Relaxed structures from a DFT study of interstitial O at the Ga core of the 30° Shockley partial in GaSb (F-43m)

They can include metastable forms and reference structures, such as a clean host or a free molecule. Learned potentials proposed many of the starting structures, and made any amorphous part.

The defect in the perfect supercell (Ga288OSb288, charge -2), relaxed in r2SCAN:
577
Lattice="22.5373 -21.2484 0 22.5373 21.2484 0 0 0 17.3492" pbc="T T T"
Ga 22.534 -21.245 -0.002
Sb 17.525 -15.052 -0.001
Sb 12.518 -11.508 -0.001
Sb 20.03 -11.511 0
Ga 30.04 -10.633 -0.001
Sb 15.024 -7.969 -0.002
Sb 22.521 -7.971 0.009
Ga 17.529 -7.085 -0.001
Ga 25.023 -7.089 0.007
Ga 32.558 -7.072 0
Sb 10.017 -4.425 -0.002
Sb 17.531 -4.429 -0.001
Sb 25.044 -4.429 0.003
Ga 5.007 -3.536 -0.001
Ga 12.522 -3.54 -0.001
Ga 20.037 -3.544 -0.001
Ga 27.545 -3.522 0.007
Sb 20.036 -0.887 0
Sb 27.542 -0.869 0.009
Ga 7.512 0.008 -0.002
Ga 15.029 -0.003 0.001
Ga 22.541 -0.001 0
Sb 15.028 2.649 0.004
Sb 22.538 2.656 0
Sb 30.048 2.658 0.001
Sb 37.557 2.653 -0.001
Ga 10.023 3.539 0.002
Ga 17.53 3.542 0.001
Ga 25.042 3.543 0
Ga 32.551 3.543 -0.002
Ga 40.06 3.54 -0.001
Sb 10.023 6.189 -0.001
Sb 17.529 6.197 0
Sb 25.041 6.2 -0.001
Sb 32.551 6.2 -0.001
Ga 12.533 7.07 0.016
Ga 20.032 7.083 0.001
Ga 35.055 7.084 -0.001
Sb 20.039 9.739 0.004
Ga 15.04 10.617 0.017
Ga 22.539 10.626 0.001
Ga 30.049 10.627 -0.002
Sb 15.035 13.277 -0.001
Ga 17.532 14.162 0.003
Ga 25.04 14.169 -0.001
Sb 25.041 16.825 -0.001
Ga 20.026 17.706 -0.002
Sb 12.555 9.715 0.063
Ga 21.282 -17.706 2.167
Sb 21.285 -15.05 2.166
Sb 28.8 -15.044 2.164
Ga 16.272 -14.167 2.167
Ga 23.791 -14.164 2.164
Sb 16.271 -11.511 2.167
Sb 23.788 -11.508 2.168
Sb 31.304 -11.505 2.165
Ga 11.267 -10.622 2.167
Ga 18.775 -10.627 2.166
Ga 26.298 -10.629 2.162
Sb 11.267 -7.967 2.167
Sb 18.774 -7.97 2.172
Sb 26.294 -7.97 2.168
Sb 33.802 -7.973 2.165
Ga 13.771 -7.084 2.166
Ga 21.278 -7.085 2.175
Ga 28.806 -7.089 2.165
Ga 36.308 -7.091 2.166
Sb 6.26 -4.423 2.167
Sb 13.775 -4.43 2.166
Sb 21.285 -4.428 2.17
Sb 28.798 -4.428 2.168
Sb 36.304 -4.432 2.164
Ga 8.765 -3.537 2.167
Ga 16.28 -3.545 2.168
Ga 23.793 -3.544 2.169
Ga 31.306 -3.545 2.163
Ga 38.806 -3.547 2.166
Sb 1.251 -0.882 2.167
Sb 8.765 -0.883 2.167
Sb 16.281 -0.89 2.169
Sb 23.789 -0.886 2.171
Sb 31.297 -0.886 2.168
Sb 38.809 -0.889 2.166
Ga 3.755 0.007 2.167
Ga 11.272 -0.001 2.169
Ga 18.784 -0.001 2.168
Ga 26.292 0.008 2.176
Ga 33.803 -0.005 2.164
Ga 41.312 -0.002 2.167
Sb 3.757 2.662 2.166
Sb 11.274 2.651 2.17
Sb 18.784 2.654 2.169
Sb 26.291 2.664 2.173
Sb 33.802 2.654 2.167
Sb 41.315 2.655 2.167
Ga 13.781 3.532 2.177
Ga 21.287 3.541 2.169
Ga 28.796 3.547 2.166
Ga 36.305 3.539 2.167
Ga 6.264 3.55 2.166
Sb 13.78 6.182 2.181
Sb 21.287 6.197 2.169
Sb 28.795 6.203 2.168
Sb 36.306 6.196 2.168
Ga 8.771 7.086 2.165
Ga 16.28 7.081 2.173
Ga 23.789 7.086 2.168
Ga 31.299 7.086 2.168
Sb 16.293 9.737 2.181
Sb 23.793 9.741 2.169
Sb 31.3 9.742 2.168
Ga 11.281 10.615 2.204
Ga 18.791 10.622 2.177
Ga 26.295 10.627 2.168
Sb 18.788 13.279 2.17
Sb 26.296 13.283 2.166
Ga 21.287 14.167 2.169
Ga 28.798 14.17 2.166
Sb 21.284 16.823 2.167
Ga 23.786 17.711 2.167
Ga 22.534 -21.246 4.335
Sb 22.537 -18.59 4.335
Ga 25.042 -17.701 4.335
Sb 17.526 -15.052 4.335
Sb 25.043 -15.046 4.335
Ga 20.031 -14.166 4.335
Ga 27.551 -14.16 4.335
Sb 12.517 -11.509 4.337
Sb 20.025 -11.51 4.334
Sb 27.548 -11.505 4.338
Ga 15.022 -10.625 4.337
Ga 22.53 -10.626 4.333
Ga 30.062 -10.629 4.332
Sb 15.019 -7.969 4.337
Sb 22.539 -7.969 4.338
Sb 30.05 -7.969 4.342
Ga 10.015 -7.081 4.336
Ga 17.522 -7.085 4.338
Ga 25.05 -7.087 4.34
Ga 32.562 -7.094 4.332
Sb 10.017 -4.426 4.336
Sb 17.53 -4.43 4.338
Sb 25.043 -4.429 4.338
Sb 32.549 -4.432 4.338
Sb 40.063 -4.429 4.336
Ga 5.008 -3.536 4.335
Ga 12.523 -3.546 4.335
Ga 20.035 -3.542 4.339
Ga 27.552 -3.549 4.34
Ga 35.053 -3.549 4.336
Sb 5.009 -0.881 4.335
Sb 12.526 -0.894 4.333
Sb 20.034 -0.886 4.339
Sb 27.545 -0.887 4.339
Sb 35.053 -0.89 4.335
Sb 42.567 -0.885 4.336
Ga 7.514 0.006 4.335
Ga 15.03 -0.005 4.339
Ga 22.539 -0.001 4.339
Ga 30.047 0.007 4.333
Ga 37.556 -0.005 4.336
Sb 15.031 2.647 4.344
Sb 7.515 2.661 4.335
Sb 22.538 2.656 4.339
Sb 30.045 2.663 4.335
Sb 37.557 2.653 4.336
Ga 10.021 3.547 4.335
Ga 17.533 3.54 4.338
Ga 25.039 3.549 4.339
Ga 32.551 3.541 4.336
Ga 40.061 3.54 4.335
Sb 10.021 6.201 4.337
Sb 17.533 6.194 4.34
Sb 25.04 6.204 4.338
Sb 32.55 6.199 4.336
Ga 12.529 7.086 4.345
Ga 20.035 7.081 4.338
Ga 27.544 7.086 4.338
Ga 35.054 7.083 4.336
Sb 20.043 9.737 4.344
Sb 27.546 9.742 4.338
Ga 15.024 10.615 4.345
Ga 22.542 10.625 4.339
Ga 30.049 10.627 4.337
Sb 15.023 13.275 4.337
Sb 22.547 13.282 4.333
Sb 30.049 13.283 4.336
Ga 17.525 14.161 4.335
Ga 25.046 14.169 4.334
Sb 25.042 16.825 4.335
Ga 20.028 17.706 4.336
Sb 12.517 9.74 4.38
Ga 21.281 -17.706 6.504
Sb 21.283 -15.051 6.504
Sb 28.799 -15.047 6.505
Ga 16.274 -14.166 6.504
Ga 23.789 -14.165 6.506
Sb 16.275 -11.51 6.505
Sb 23.776 -11.509 6.5
Sb 31.325 -11.505 6.485
Ga 11.266 -10.623 6.505
Ga 18.781 -10.627 6.508
Ga 26.281 -10.629 6.504
Sb 11.266 -7.967 6.506
Sb 18.776 -7.97 6.504
Sb 26.297 -7.97 6.51
Sb 33.809 -7.992 6.485
Ga 13.771 -7.083 6.507
Ga 21.28 -7.086 6.503
Ga 28.813 -7.094 6.529
Ga 36.306 -7.089 6.51
Sb 6.26 -4.424 6.504
Sb 13.774 -4.428 6.506
Sb 21.287 -4.428 6.506
Sb 28.8 -4.43 6.511
Sb 36.306 -4.43 6.505
Ga 8.764 -3.538 6.504
Ga 16.279 -3.545 6.507
Ga 23.795 -3.545 6.51
Ga 31.301 -3.528 6.504
Ga 38.808 -3.546 6.506
Sb 1.251 -0.882 6.504
Sb 8.765 -0.884 6.504
Sb 16.28 -0.89 6.508
Sb 23.791 -0.887 6.507
Sb 31.295 -0.874 6.501
Sb 38.81 -0.888 6.505
Ga 3.755 0.006 6.504
Ga 11.274 -0.007 6.499
Ga 18.783 0 6.508
Ga 26.294 0.006 6.504
Ga 33.804 -0.001 6.506
Ga 41.312 -0.001 6.504
Sb 11.277 2.642 6.495
Sb 3.757 2.66 6.505
Sb 18.782 2.655 6.509
Sb 26.292 2.662 6.505
Sb 33.803 2.657 6.505
Sb 41.315 2.655 6.504
Ga 6.263 3.548 6.506
Ga 13.777 3.547 6.506
Ga 21.286 3.542 6.508
Ga 28.798 3.542 6.509
Ga 36.306 3.542 6.504
Sb 13.771 6.199 6.516
Sb 21.285 6.198 6.509
Sb 28.796 6.2 6.507
Sb 36.307 6.198 6.504
Ga 8.769 7.087 6.51
Ga 16.273 7.086 6.503
Ga 23.787 7.086 6.508
Ga 31.299 7.085 6.505
Sb 16.274 9.74 6.516
Sb 23.793 9.742 6.508
Sb 31.3 9.741 6.505
Ga 18.776 10.62 6.506
Ga 26.294 10.628 6.506
Sb 18.797 13.278 6.495
Sb 26.294 13.283 6.506
Ga 21.293 14.166 6.499
Ga 28.797 14.169 6.505
Sb 21.285 16.823 6.504
Ga 23.787 17.71 6.504
Ga 11.324 10.585 6.607
Ga 30.012 -10.644 8.615
Ga 32.56 -7.041 8.615
Sb 10.049 6.171 8.649
Sb 15.06 13.258 8.65
Ga 22.533 -21.246 8.672
Sb 22.535 -18.591 8.673
Ga 25.038 -17.701 8.673
Sb 17.526 -15.05 8.673
Sb 25.041 -15.047 8.676
Ga 20.031 -14.165 8.674
Ga 27.55 -14.16 8.676
Sb 12.518 -11.508 8.674
Sb 20.036 -11.51 8.676
Sb 27.508 -11.504 8.68
Ga 15.023 -10.625 8.674
Ga 22.545 -10.629 8.685
Sb 15.024 -7.969 8.674
Sb 22.526 -7.971 8.67
Sb 30.063 -7.978 8.699
Ga 10.015 -7.08 8.674
Ga 17.529 -7.085 8.675
Ga 25.031 -7.092 8.675
Sb 10.016 -4.425 8.674
Sb 17.531 -4.429 8.675
Sb 25.047 -4.431 8.676
Sb 32.536 -4.393 8.68
Sb 40.064 -4.428 8.675
Ga 5.006 -3.538 8.673
Ga 12.522 -3.54 8.674
Ga 20.037 -3.544 8.676
Ga 27.55 -3.528 8.675
Ga 35.054 -3.548 8.677
Sb 5.007 -0.884 8.673
Sb 12.522 -0.886 8.674
Sb 20.036 -0.887 8.676
Sb 27.544 -0.874 8.671
Sb 35.053 -0.887 8.676
Sb 42.568 -0.884 8.673
Ga 7.511 0.006 8.672
Ga 15.027 0.001 8.674
Ga 22.541 -0.001 8.677
Ga 30.056 -0.006 8.685
Ga 37.555 0 8.674
Sb 7.513 2.658 8.675
Sb 15.025 2.654 8.675
Sb 22.538 2.656 8.677
Sb 30.049 2.654 8.677
Sb 37.559 2.657 8.673
Ga 10.027 3.529 8.658
Ga 17.527 3.546 8.676
Ga 25.042 3.543 8.676
Ga 32.552 3.542 8.675
Ga 40.062 3.542 8.673
Sb 17.524 6.201 8.677
Sb 25.041 6.2 8.676
Sb 32.551 6.199 8.673
Ga 20.027 7.084 8.675
Ga 27.544 7.086 8.675
Ga 35.055 7.084 8.674
Ga 12.531 7.172 8.661
Sb 20.034 9.74 8.675
Sb 27.545 9.742 8.675
Ga 14.943 10.585 8.661
Ga 22.535 10.626 8.674
Ga 30.049 10.627 8.674
Sb 22.536 13.282 8.674
Sb 30.049 13.283 8.674
Ga 17.543 14.16 8.658
Ga 25.038 14.168 8.674
Sb 25.039 16.823 8.673
Ga 20.026 17.707 8.672
Sb 12.433 9.8 8.876
Sb 31.226 -11.652 10.711
Sb 33.914 -7.85 10.711
Ga 21.285 -17.701 10.842
Sb 21.286 -15.047 10.841
Ga 16.274 -14.165 10.842
Ga 23.79 -14.158 10.848
Sb 16.275 -11.509 10.842
Sb 23.809 -11.505 10.849
Ga 11.267 -10.622 10.842
Ga 18.78 -10.627 10.843
Sb 11.268 -7.966 10.842
Sb 18.781 -7.97 10.843
Sb 26.268 -7.991 10.833
Ga 13.773 -7.082 10.842
Ga 21.287 -7.087 10.846
Ga 28.742 -7.044 10.819
Ga 36.396 -7.027 10.8
Sb 6.259 -4.424 10.842
Sb 13.774 -4.427 10.843
Sb 21.289 -4.429 10.844
Sb 28.811 -4.395 10.834
Ga 8.763 -3.536 10.842
Ga 16.279 -3.542 10.844
Ga 23.796 -3.545 10.844
Ga 38.817 -3.52 10.842
Sb 1.244 -0.89 10.842
Sb 8.764 -0.882 10.842
Sb 16.278 -0.887 10.844
Sb 23.793 -0.887 10.844
Sb 31.304 -0.905 10.85
Sb 38.82 -0.869 10.843
Ga 3.746 -0.006 10.841
Ga 11.269 0.006 10.843
Ga 18.783 0.001 10.844
Ga 26.298 0.001 10.846
Ga 33.8 -0.002 10.848
Ga 41.32 0.01 10.841
Sb 3.742 2.644 10.842
Sb 11.269 2.658 10.841
Sb 18.78 2.657 10.844
Sb 26.294 2.658 10.844
Sb 33.803 2.656 10.842
Sb 41.32 2.664 10.842
Ga 6.241 3.531 10.842
Ga 21.284 3.543 10.844
Ga 28.798 3.543 10.844
Ga 36.306 3.541 10.843
Ga 13.773 3.55 10.84
Sb 13.764 6.199 10.823
Sb 21.283 6.199 10.844
Sb 28.796 6.2 10.843
Sb 36.308 6.198 10.842
Ga 8.74 6.983 10.8
Ga 16.265 7.091 10.846
Ga 23.786 7.085 10.844
Ga 31.3 7.085 10.843
Sb 16.271 9.746 10.823
Sb 23.788 9.742 10.843
Sb 31.301 9.741 10.843
Ga 18.771 10.621 10.84
Ga 26.291 10.627 10.843
Sb 18.778 13.279 10.841
Sb 26.293 13.283 10.842
Ga 21.278 14.164 10.843
Ga 28.796 14.17 10.842
Sb 21.279 16.82 10.842
Ga 23.781 17.705 10.842
Sb 28.759 -15.076 10.858
Ga 26.339 -10.663 10.932
Sb 36.32 -4.383 10.858
Ga 31.354 -3.571 10.933
Ga 33.484 -10.397 11.299
O 32.405 -9.634 12.743
Sb 22.535 -18.592 13.011
Ga 25.037 -17.698 13.011
Sb 17.528 -15.049 13.011
Sb 25.047 -15.047 13.01
Ga 20.032 -14.165 13.011
Ga 27.525 -14.073 13.01
Sb 12.519 -11.508 13.011
Sb 20.033 -11.509 13.011
Sb 27.753 -11.445 13.026
Ga 15.024 -10.624 13.011
Ga 22.541 -10.631 13.011
Ga 30.616 -10.395 12.957
Sb 15.024 -7.968 13.011
Sb 22.54 -7.972 13.012
Sb 29.884 -7.852 13.039
Ga 32.526 -7.693 12.956
Ga 10.016 -7.079 13.011
Ga 17.529 -7.085 13.011
Ga 25.049 -7.087 13.013
Sb 32.561 -4.645 13.026
Sb 10.016 -4.424 13.01
Sb 17.532 -4.429 13.012
Sb 25.045 -4.429 13.013
Sb 40.061 -4.427 13.01
Ga 34.963 -3.555 13.01
Ga 5.005 -3.537 13.011
Ga 12.522 -3.539 13.011
Ga 20.038 -3.543 13.012
Ga 27.552 -3.547 13.013
Sb 5.007 -0.883 13.01
Sb 12.522 -0.885 13.01
Sb 20.035 -0.887 13.012
Sb 27.55 -0.886 13.013
Sb 35.054 -0.893 13.011
Sb 42.566 -0.886 13.011
Ga 7.512 0.007 13.011
Ga 15.027 0.003 13.011
Ga 22.541 -0.001 13.013
Ga 30.057 -0.001 13.011
Ga 37.551 0 13.011
Ga 45.068 0.002 13.011
Sb 7.511 2.66 13.01
Sb 15.024 2.657 13.011
Sb 22.538 2.656 13.012
Sb 30.048 2.657 13.011
Sb 37.56 2.657 13.011
Ga 17.527 3.545 13.013
Ga 25.041 3.544 13.012
Ga 32.552 3.542 13.011
Ga 40.062 3.543 13.011
Ga 10.017 3.555 13.01
Sb 10.015 6.205 13.006
Sb 17.525 6.2 13.011
Sb 25.04 6.2 13.012
Sb 32.552 6.199 13.011
Ga 12.533 7.076 13.006
Ga 20.028 7.085 13.013
Ga 27.544 7.086 13.011
Ga 35.056 7.084 13.011
Sb 20.03 9.741 13.011
Sb 27.545 9.742 13.011
Ga 15.035 10.615 13.007
Ga 22.532 10.625 13.011
Ga 30.048 10.628 13.011
Sb 15.015 13.279 13.006
Sb 22.536 13.282 13.01
Sb 30.049 13.283 13.011
Ga 17.515 14.161 13.01
Ga 25.038 14.168 13.011
Sb 25.039 16.824 13.01
Ga 20.024 17.705 13.011
Sb 12.556 9.713 13.075
Ga 26.32 -10.664 15.1
Ga 31.347 -3.554 15.1
Ga 21.281 -17.705 15.179
Sb 21.284 -15.051 15.18
Sb 28.783 -15.045 15.159
Ga 16.274 -14.165 15.179
Ga 23.788 -14.161 15.173
Sb 16.276 -11.509 15.18
Sb 23.795 -11.507 15.179
Sb 31.338 -11.535 15.237
Ga 11.267 -10.622 15.179
Ga 18.781 -10.626 15.179
Sb 11.268 -7.966 15.179
Sb 18.78 -7.97 15.18
Sb 26.255 -7.991 15.199
Sb 33.841 -7.995 15.237
Ga 13.773 -7.082 15.179
Ga 21.287 -7.087 15.179
Ga 36.313 -7.072 15.187
Ga 28.721 -7.029 15.235
Sb 6.26 -4.424 15.179
Sb 13.774 -4.427 15.179
Sb 21.288 -4.429 15.181
Sb 28.805 -4.384 15.199
Sb 36.298 -4.416 15.159
Ga 8.764 -3.537 15.179
Ga 16.279 -3.542 15.18
Ga 23.796 -3.545 15.181
Ga 38.8 -3.543 15.177
Sb 1.25 -0.884 15.179
Sb 8.764 -0.883 15.179
Sb 16.279 -0.887 15.18
Sb 23.792 -0.887 15.181
Sb 31.3 -0.893 15.179
Sb 38.81 -0.886 15.178
Ga 3.753 0.005 15.179
Ga 11.27 0.003 15.179
Ga 18.784 0 15.181
Ga 26.297 0.001 15.179
Ga 33.8 -0.001 15.174
Ga 41.312 0 15.179
Sb 3.755 2.658 15.178
Sb 11.269 2.655 15.177
Sb 18.781 2.656 15.18
Sb 26.293 2.658 15.18
Sb 33.804 2.657 15.181
Sb 41.315 2.656 15.179
Ga 13.776 3.538 15.186
Ga 21.285 3.542 15.181
Ga 28.798 3.543 15.18
Ga 36.306 3.542 15.179
Ga 6.257 3.554 15.177
Sb 13.772 6.188 15.185
Sb 21.284 6.198 15.18
Sb 28.796 6.2 15.18
Sb 36.308 6.199 15.18
Ga 8.755 7.075 15.186
Ga 16.273 7.086 15.181
Ga 23.787 7.085 15.181
Ga 31.3 7.085 15.179
Sb 16.285 9.742 15.185
Sb 23.789 9.741 15.18
Sb 31.3 9.741 15.179
Ga 18.784 10.623 15.186
Ga 26.291 10.628 15.179
Sb 18.781 13.281 15.177
Sb 26.293 13.283 15.179
Ga 21.281 14.166 15.179
Ga 28.796 14.169 15.179
Sb 21.283 16.823 15.179
Ga 23.785 17.709 15.179
Ga 11.31 10.594 15.254
Sb 22.537 -18.59 17.347
Ga 25.041 -17.699 17.346
Sb 25.045 -15.044 17.344
Ga 20.029 -14.167 17.347
Ga 27.555 -14.155 17.339
Sb 27.529 -11.5 17.331
Ga 15.022 -10.625 17.347
Ga 22.538 -10.629 17.343
Sb 30.049 -7.969 17.341
Ga 10.016 -7.08 17.347
Sb 32.539 -4.416 17.331
Sb 40.062 -4.429 17.345
Ga 35.05 -3.555 17.34
Sb 5.008 -0.882 17.347
Sb 12.522 -0.886 17.347
Sb 35.051 -0.893 17.344
Sb 42.568 -0.885 17.347
Ga 30.054 0 17.343
Ga 37.553 -0.005 17.346
Sb 7.513 2.661 17.345
Ga 27.544 7.087 17.347
Sb 27.545 9.743 17.347
Sb 22.538 13.283 17.347
Sb 30.05 13.283 17.347
